PET-MAD-S 1.6 (machine-learned potential) predicts that orthorhombic PbCsBr<sub>3</sub> in Amm2, no. 38 has a total-energy difference E − E_I4/mcm of 1.08 meV/atom.
rigid-ion Morse (force field) predicts that rhombohedral Fe<sub>4</sub>NiMgO<sub>8</sub> in R3m, no. 160 (-1.6% biaxial strain parallel to (0001)) (remark: not the ground state) has an E(ε) − E(0) of 5.598 meV/atom and an average of the two in-plane principal stresses (tension taken as positive) of -5.639 GPa.